Computed values

ordered Hf$_{0.2}$Ti$_{0.8}$S$_{0.8}$Se$_{1.2}$ (space group P3m1, No. 156), -1.2% strain applied along the [1$\bar{1}$00] axis by HSE06+D3(BJ) → density of states within about 0.4 eV of the Fermi level 0.168 states/eV per atom, energy relative to the unstrained cell 1.227 meV/atom, uniaxial stress, positive in tension -1.702 GPa
A15 Mo3Si (space group Pm-3n) by HSE12s+SOC → density of states within about 0.4 eV of the Fermi level 0.404 states/eV per atom
ordered Ba$_{3}$Sr$_{0.5}$Ca$_{1.5}$Mg (space group Imm2, No. 44) by DFT (r2SCAN) → density of states within about 0.4 eV of the Fermi level 1.175 states/eV per atom, shear modulus (Hill average) 7.48 GPa, Young's modulus (Hill average) 18.59 GPa, highest zone-centre vibration of the computed cell 131.2 cm⁻¹, energy of mixing from Ba2SrCa and Ba2MgCa in the F-43m structure 27.16 meV/atom, Poisson's ratio (Hill average) 0.242
W8AlB3 (space group P422) by hybrid DFT (HSE06) → density of states within about 0.4 eV of the Fermi level 0.434 states/eV per atom, shear modulus (Hill average) 154.3 GPa, Young's modulus (Hill average) 400.1 GPa, highest zone-centre vibration of the computed cell 592.5 cm⁻¹, Poisson's ratio (Hill average) 0.296, longitudinal speed of sound in a polycrystal 5.698 km/s
La$_{5}$Si$_{2}$O$_{12}$ (space group C2/m, No. 12) by HSEsol → density of states within about 0.4 eV of the Fermi level 0.345 states/eV per atom
ScTiSi (space group P4/nmm, No. 129) by DFT (LDA) → density of states within about 0.4 eV of the Fermi level 0.950 states/eV per atom
Ta$_{4}$Nb$_{2}$MoW$_{5}$ (space group I4mm, No. 107) by DFT (LDA) → density of states within about 0.4 eV of the Fermi level 0.732 states/eV per atom
GeTe2 (space group P21/c) by rVV10 → density of states within about 0.4 eV of the Fermi level 0.344 states/eV per atom
ZrMo4VN6 (space group R3), on the lattice of ZrNb4VN6 by HISS → density of states within about 0.4 eV of the Fermi level 0.471 states/eV per atom
Sn$_{3}$STe$_{5}$ (space group R3, No. 146) by DFT (LDA) → density of states within about 0.4 eV of the Fermi level 0.604 states/eV per atom
Sr$_{2}$Mg$_{2}$CdAgSn$_{4}$ (space group C222, No. 21) by MS-PBEl → density of states within about 0.4 eV of the Fermi level 0.274 states/eV per atom, energy of mixing from SrMgAgSn2 and SrMgCdSn2 in the I-4m2 structure -4.866 meV/atom
La$_{2}$Au (space group Pnnm, No. 58), using the La$_{2}$Ir cell parameters by hybrid DFT (HSE06) → density of states within about 0.4 eV of the Fermi level 1.138 states/eV per atom
Ta$_{3}$B$_{4}$ (space group Immm, No. 71) by hybrid DFT (HSE06) → density of states within about 0.4 eV of the Fermi level 0.230 states/eV per atom
Y2ScPt6Pd3 (space group C2/m), +0.75% biaxial strain in the (010) plane by DFT (r2SCAN) → density of states within about 0.4 eV of the Fermi level 0.649 states/eV per atom, energy relative to the unstrained cell 1.807 meV/atom, mean in-plane stress, positive in tension 2.247 GPa
Ti3V3Al2C4 (space group P-3m1), on the lattice of Ti3Ta3Al2C4 by hybrid DFT (HSE06) → density of states within about 0.4 eV of the Fermi level 0.331 states/eV per atom
Al$_{5}$InAs$_{6}$ (space group P$\bar{3}$1m, No. 162), -3% strain applied along the [1$\bar{1}$00] axis by DFT (PBEsol) → density of states within about 0.4 eV of the Fermi level 0.296 states/eV per atom, energy relative to the unstrained cell 3.564 meV/atom, uniaxial stress, positive in tension -2.044 GPa
InGa$_{2}$P$_{2}$Sb (space group Cm, No. 8) by DFT (r2SCAN) → density of states within about 0.4 eV of the Fermi level 0.045 states/eV per atom
HfZr$_{2}$Co$_{6}$Sn$_{3}$ (space group Immm, No. 71) by hybrid DFT (HSE06) → density of states within about 0.4 eV of the Fermi level 0.328 states/eV per atom, spin polarisation near the Fermi level -39.48 %, largest spin moment on one atom 1.509 μB
ordered Ba$_{0.25}$Sr$_{0.75}$NiSi (space group I4mm, No. 107), at 4 gigapascals by DFT (r2SCAN) → density of states within about 0.4 eV of the Fermi level 0.659 states/eV per atom
PdPt$_{5}$Ag$_{2}$ (space group Immm, No. 71) by r2SCAN+D3(BJ)-ATM → density of states within about 0.4 eV of the Fermi level 0.862 states/eV per atom, energy of mixing from Pd3Ag and Pt3Ag in the Cmmm structure 5.062 meV/atom
HfTi$_{2}$Pt$_{9}$ (space group P$\bar{3}$m1, No. 164) by vdW-DF-C09 → density of states within about 0.4 eV of the Fermi level 0.584 states/eV per atom
PdMg (space group R-3m) by DFT (PBEsol) → density of states within about 0.4 eV of the Fermi level 0.378 states/eV per atom, elastic constant C11 173.2 GPa, elastic constant C12 82.55 GPa, elastic constant C13 60.92 GPa, elastic constant C33 197.1 GPa, elastic constant C44 20.50 GPa
ZrTaAu (space group P4/nmm) by SOGGA11 → density of states within about 0.4 eV of the Fermi level 0.822 states/eV per atom
BaSr$_{2}$Ca$_{3}$ (space group P4/mmm, No. 123) by DFT (r2SCAN) → density of states within about 0.4 eV of the Fermi level 1.405 states/eV per atom